DFT results

[r²SCAN ΔSCF on r²SCAN+rVV10 geometries] hydroxylated α-Al2O3(0001), with 15.3 bridging OH per nm², O atom (in Cl2OV; bonded to V; accepting an H bond from O) of the adsorbed product of the step O-H* + VOCl3 → O-VOCl2* + HCl, coverage 0.73 per nm² (remark: not checked against measurements; the product may have lower forms): initial-state part of the O 1s shift (relative to O bonded to V in gaseous VOCl3) = -2.27 eV
[r²SCAN ΔSCF on r²SCAN+rVV10 geometries] OH-terminated α-cristobalite SiO2(101) bearing 4.9 single Si–OH groups per square nanometer, surface O atom (bonded to Si, and to Sb of the adsorbate; 0.4 Å below the adsorbate-free surface's top heavy atom) beside the adsorbed product of the step O-SbCl2* + Sb(SiMe3)3 → O-SbCl(Sb(SiMe3)2)* + SiMe3Cl (earlier: SbCl3 binds at O-H and loses Cl as HCl), coverage 0.61 per nm² (remark: its lab check passed, but had no case like this; the product may have lower forms): initial-state part of the O 1s shift (relative to the substrate's own line) = -0.33 eV
[r²SCAN ΔSCF on r²SCAN+rVV10 geometries] bare, unpassivated (-111) surface of the monoclinic polymorph of ZrO2, surface O atom (bonded to 2 Zr, and to C of the adsorbate; 0.1 Å above the adsorbate-free surface's top heavy atom) beside intact adsorbed CoCp(CO)2, coverage 0.75 per nm² (remark: its lab check passed, but had no case like this): initial-state part of the O 1s shift (relative to the substrate's own line) = 0.71 eV
[r²SCAN ΔSCF on r²SCAN+rVV10 geometries] bare w-ZnO(10-10), surface O atom (bonded to Zn, and to W of the adsorbate; 2.0 Å above the adsorbate-free surface's top heavy atom) beside the adsorbed product of the step WF5* → WF4* + F* (earlier: WF6 dissociates at its bond to F), coverage 0.75 per nm² (remark: its lab check passed, but had no case like this; the product may have lower forms): initial-state part of the O 1s shift (relative to the substrate's own line) = 1.14 eV